First-principles data

- PbGe [F-43m]: DFT (PBE) near-Fermi-level density of states (DOS, window half-width ≈ 0.2 eV) 0.203 states/eV per atom, average Fermi velocity 7.900 10⁵ m/s
- Sn2PtS5Se [Cm]: SevenNet-0+D3(BJ) (machine-learned potential) formation energy -0.49 eV/atom
- CdBeF4 [Cmmm]: DFT (PBEsol) (remark: without LO-TO splitting) highest phonon wavenumber at q = 0 (without LO–TO splitting) 711 cm⁻¹
- KLi3GeO4 [P-1], -1.5% biaxial strain in the (001) plane, other dimensions held: DFT (PBEsol) calculated minimum direct band gap 3.725 eV
- Ga3PAs2 [Cm], +2.4% uniaxial strain along [001]: GLLB-SC conduction-band effective mass 0.06 m₀
- Fe2CoAl [P4/mmm]: EAM (force field) (remark: doubtful: it relaxed to a cell whose proportions differ from the given one's by over 8%) compression modulus 130 GPa
- Bi2RuFeO6 [C2/m]: SCAN magnetization M 0.60 μ_B/atom
- PbBr2 [Pnma], -1% uniaxial strain along [100]: rev-vdW-DF2 atomic volume 36.2 Å³ per atom